Computed values

* Ra5Al5Pb in #187: r2SCAN meta-GGA ΔEf -0.30 eV per atom
* La5Ir2Sn in #140: r2SCAN meta-GGA ΔEf -0.78 eV per atom
* Mg8IrGe2 in #12: r2SCAN meta-GGA ΔEf -0.24 eV per atom
* MgAg2Zn2 in #127: r2SCAN meta-GGA ΔEf -0.04 eV per atom
* CrMnAs in #216: r2SCAN meta-GGA ΔEf -0.19 eV per atom
* Ba2RhPd3Sn4 in #115: r2SCAN meta-GGA ΔEf -0.72 eV per atom
* CaNi2Sb2 in C2/m: r2SCAN meta-GGA ΔEf -0.53 eV per atom
* Sc2MoMn3 in C2/m: r2SCAN meta-GGA ΔEf -0.03 eV per atom